First-principles data

With PET-MAD-S 1.6 (machine-learned potential), we obtain for CaLa₃Al₈ (P3m1) a formation energy per atom of -0.5 eV atom⁻¹.
With r2SCAN meta-GGA, we obtain for Al₄NP₃ (P3m1) a formation energy per atom of -0.7 eV atom⁻¹.
Calculations on In₂Al₂As₃Sb (R3m) with MS1 yield a formation energy per atom of -0.3 eV atom⁻¹.
Calculations on Hg4S3Te (P-4m2) with r2SCAN meta-GGA yield a formation energy per atom of -0.2 eV atom⁻¹.
With r2SCAN meta-GGA, we obtain for HfCuAg (I4mm) a formation energy per atom of 0.0 eV atom⁻¹.
Calculations on YSc₃Cu₄Si₄ (C2/m) with BEEF-vdW yield a formation energy per atom of -0.6 eV atom⁻¹.
Calculations on Mg3Y2O6 (R3m) with GAM (remark: doubtful: it includes the strain energy of another functional's geometry) yield a formation energy per atom of -2.5 eV atom⁻¹.
With SevenNet-l3i5 (machine-learned potential), we obtain for ordered Ca₀.₂₅Sr₀.₇₅S (P4/mmm) a formation energy per atom of -2.1 eV atom⁻¹.
Calculations on BaBi₂ZrO₆ (R3̄) with SCAN+rVV10 yield a formation energy per atom of -2.3 eV atom⁻¹.
Calculations on GeSi₄C (Imm2) with SCAN (remark: doubtful: it includes the strain energy of another functional's geometry) yield a formation energy per atom of 0.3 eV atom⁻¹.
Calculations on TiWGe (I4mm) with HSE06 hybrid DFT yield a formation energy per atom of -0.2 eV atom⁻¹.
With HSE06 hybrid DFT, we obtain for Ti₄NbWAl₆ (C2/m) a formation energy per atom of -0.4 eV atom⁻¹.
Calculations on GdSbO₄ (P2/c) with DFT (PBEsol) yield a formation energy per atom of -2.4 eV atom⁻¹.
Calculations on AuIn5 (P4/mmm) with PET-OMAD-S (machine-learned potential) yield a formation energy per atom of 0.0 eV atom⁻¹.
Calculations on MgCdCo₂O₄ (R3m) with DFT (PBEsol) (remark: not the ground state) yield a formation energy per atom of -1.2 eV atom⁻¹.
With DFT-LDA, we obtain for BaPtSn₃ (I4mm) a formation energy per atom of -0.7 eV atom⁻¹.